{"compound": "tetragonal Hf3La2K2O10", "space_group": "No. 139", "method": "CHGNet 0.3.0 (machine-learned potential)", "lowest ω_opt(Γ) (< 0 if imaginary) [cm-1]": -94.24}